Simulation summary

When 1.0×10²¹ cm⁻³ Bi-doped SiC (polytype 4H, P63mc, Si-site dopant fraction 2.08%) (periodically repeated neutral dopants, k site coordinated by 4 C, r2SCAN lattice constants of the pristine host, site symmetry 3m, no SOC) is calculated with r²SCAN (remark: not checked against measurements; another form is close in energy, and other methods may prefer it; its carriers are neither clearly free nor bound), the share of the conduction band edge on Bi is 5.9 % and the spin splitting of the conduction band edge (minority minus majority) is 0.007 eV.
We ran r²SCAN+rVV10 on wurtzite Al0.75Sc0.25N with 8.33% Ga on the cation sublattice ((0001) film, -2% biaxial strain, one Al32Sc12Ga4N48 SQS) and found that its density is 3.679 g/cm³, its effective polar phonon frequency (perpendicular to c) is 638 cm-1 and its effective polar phonon frequency (along c) is 555 cm-1.
When a silicon substitutional on nitrogen in AlN (total magnetic moment 1 μB for q = 0 and 0 μB for q = -1) is calculated with r²SCAN + one-dimensional multiphonon theory with HSE06 coupling (remark: from an extrapolated curve; other routes probably dominate; such values missed their lab check badly, and real capture can be far faster), the direct multiphonon capture cross-section at 300 K (hole capture at charge -1) is 4.4e-23 cm².
We ran r²SCAN+rVV10 on HfO2:(La,W) in the polar Pca2₁ phase, on 6.25% and 3.12% of cation sites respectively (zero stress, one Hf29La2WO64 special quasirandom structure (SQS)) and found that its mean Bader charge of La is 2.15 e, its mean Bader charge of Hf is 2.73 e, its mean Bader charge of W is 3.13 e and its mean Bader charge of O is -1.35 e.
When the second transition state in the aqueous cleavage of the Si-C bond of Si(OH)F2-CH2SiH3 (a cluster model of SiC or SiCO) by water (3 further explicit waters, in pure water, associative path; at this point: Si-C breaks and 2 H transfers) is calculated with ωB97M-V/SMD//B3LYP-D4, the Si-C Wiberg bond order (bond to the leaving group) is 0.46, the intrinsic atomic orbital charge on the central Si is 1.90 e and the intrinsic atomic orbital charge on the leaving C is -1.08 e.
When the aqueous conversion of [Fe(C2H4NO2)(H2O)4]²⁺ (octahedral, sextet, ligand bound by 1 O on N and 1 carbonyl O, protonated at amide N) to [Fe(C2H4NO2)(H2O)5]²⁺ (pentagonal bipyramidal, sextet, ligand bound by 1 O on N and 1 carbonyl O, protonated at amide N) (balanced by liquid water; ligand, in any protonation state: acetohydroxamate) is calculated with PBE0-D3(BJ)/SMD//B3LYP-D4 with no outer waters (remark: not checked against measurements), the standard Gibbs energy change at 25 °C is 26.3 kJ/mol.
When atomic N adsorbed on diamond(100)-(2×1), with one H on each dimer atom (surface concentration 0.99E14 cm-2) is calculated with ωB97M-V//r²SCAN+rVV10 (remark: not checked against measurements; at best metastable, as a reacted form is lower in r2SCAN+rVV10), the adsorption energy (negative if bound) is -0.09 eV and the adsorption energy (against half a free N2 molecule) is 4.92 eV.
We ran LAK on r²SCAN geometries on an O atom (neighbours Ga at 1.94 Å (which has 3 O), Zn at 2.00 Å (4 O), Zn at 2.01 Å (4 O), In at 2.25 Å (6 O); 2.6 Å from the defect) at an O vacancy (charge +1; the missing O was bonded to 1 Ga and 3 Zn; nearest metals Ga at 1.7 Å, Zn at 2.1 Å, Zn at 2.4 Å, Zn at 2.7 Å and Zn at 3.3 Å) in amorphous mixed oxide of indium, gallium and zinc in the atomic proportions 1:3:6 (remark: a learned potential made the glass; this form is never the stable one in HSE06) and found that its net s spin on the atom (in its PAW sphere) is 0.013 electrons and its net p spin on the atom (in its PAW sphere) is 0.071 electrons.
When the surface reaction Si3H8_ads + Br_ads → SiH3SiH2SiH2_ads + HBr_ads on Si-terminated C54-TiSi2(111) is calculated with harmonic transition-state theory on rev-vdW-DF2 (remark: this method missed its lab check on barriers), the log10 of the forward rate constant in s⁻¹ (200 °C, per site at unit coverages) is 1.7, the log10 of the forward rate constant in s⁻¹ (300 °C, per site at unit coverages) is 3.7, the log10 of the forward rate constant in s⁻¹ (400 °C, per site at unit coverages) is 5.1 and the log10 of the backward rate constant in s⁻¹ (300 °C, per site at unit coverages) is 9.9.
When the gas-phase ion-pair formation e⁻ + i-C3F7CN → CF3CFCN⁻ + CF3⁺ + e⁻ (parent molecule: heptafluoroisobutyronitrile) is calculated with B2GP-PLYP-D3(BJ)//ωB97X-D3(BJ) (remark: not checked against measurements), the thermochemical threshold energy at 0 K is 9.78 eV.
When N on Se's site beside a vacancy of Se across the layer in free-standing monolayer 2H-WSe2 is calculated with r²SCAN+rVV10 + spin-orbit coupling (remark: such values missed their lab check), the transition level above valence band (+1/0) is 0.23 eV, the transition level below conduction band (+1/0) is 1.18 eV, the transition level relative to the vacuum level (+1/0) is -4.86 eV, the transition level above valence band (0/-1) is 1.17 eV, the transition level below conduction band (0/-1) is 0.24 eV and the transition level relative to the vacuum level (0/-1) is -3.92 eV.
We ran transition-state theory on rev-vdW-DF2//r²SCAN+rVV10 on the reaction C11H19O2* + H2 → Hthd + H* at a full inhibitor layer of 2,2,6,6-tetramethyl-3,5-heptanedione (enol) (bound by Hthd + OH* → C11H19O2* + H2O; 1.4 per nm²) on amorphous SiO2 with 4.1 OH/nm² (surface cell area 1.45 nm², p = 10 Pa) (remark: r2SCAN+rVV10 missed its lab check on layers' densities and losses; one patch of a glass that a learned potential made; the reference surface relaxed to a lower form; the slab has a lower form) and found that its Arrhenius activation energy of the reaction from the adsorbed state (250 °C) is 1.87 eV, its log10 of the rate constant of the reaction from the adsorbed state in s⁻¹ (250 °C) is -7.1, its log10 of the reverse rate constant in s⁻¹ (250 °C) is 0.4, its Arrhenius activation energy of desorption of the gaseous product (250 °C) is 0.69 eV, its log10 of the rate constant of desorption of the gaseous product in s⁻¹ (250 °C) is 11.3 and its log10 of the reaction probability per collision (250 °C) is -21.0.
When substitutional Ir on the Ta site in amorphous Ta75Si25 (mean value over the sites sampled) is calculated with PBEsol on r²SCAN geometries (remark: not checked against measurements; a learned potential made the glass; sites were chosen for an easy hop of the host's atom), the binding energy to a neighbouring Ta vacancy (positive if they attract) is 0.00 eV, the barrier to hop into a neighbouring Ta vacancy is 1.20 eV and the activation energy of the vacancy hop relative to Ta's own (barrier difference less binding) is 0.80 eV.
We ran ωB97M-V/SMD//B3LYP-D4 on the aqueous cleavage of the Si-O bond of Si(CH3)3-OSi(OH)3 (a cluster model of a silylated oxide or low-k film) by HF (3 further explicit waters, etchant at 1 mol/L, associative path) (remark: this method missed its lab check) and found that its Gibbs energy of the reactant complex relative to the separated reactants (25 °C) is 19.6 kJ/mol, its Gibbs energy of the intermediate relative to the separated reactants (adduct, 25 °C) is 112.3 kJ/mol and its Gibbs energy of the product complex relative to the separated reactants (25 °C) is 12.6 kJ/mol.
When CH2CHCH(ads) → CHCHCH(ads) + H(ads) on TiN(100) with mixed N/Ti termination is calculated with r²SCAN+rVV10//rev-vdW-DF2 (remark: the same calculation in rev-vdW-DF2 missed its lab check), the activation barrier from the adsorbed reactant is 1.56 eV.
When NO-covered Si-terminated NbSi2(10-12) (slab area 1.53 × 10⁻¹⁴ cm² per cell) is calculated with rev-vdW-DF2 (remark: the surface itself rearranges; at best metastable in rev-vdW-DF2), the work function (0.7 per nm²) is 5.01 eV, the mean Bader charge per adsorbate (0.7 per nm²) is -1.68 e, the work function (2.6 per nm²) is 5.04 eV, the mean Bader charge per adsorbate (2.6 per nm²) is -1.78 e, the work function (7.2 per nm²) is 5.67 eV and the mean Bader charge per adsorbate (7.2 per nm²) is -1.86 e.